Simulation summary

Crystal	Symmetry	Theory	ΔH$_f$ [eV/atom]	lab value
Cd$_2$MgS$_6$Zn$_3$	Cm	r2SCAN	-1.02	-
Cd4S2SeTe	Cm	MACE-MPA-0 (machine-learned potential)	-0.58	-
TaW$_3$	P2/m	r2SCAN+D3(BJ)-ATM	-0.08	-
TiNbAlN	P-6m2	HSE06	-1.06	-
silicon carbide (SiC)	I2$_1$2$_1$2$_1$	r2SCAN	0.58	SiC (β, cubic, F-43m): formation enthalpy -65.3 kJ/mol (298 K)
As$_2$PbSn	I$\bar{4}$2d	PBEsol	0.12	-
AuInPd$_2$	Pmm2	PBEsol	-0.30	-
ZrGe	Pnma	PBEsol	-0.91	-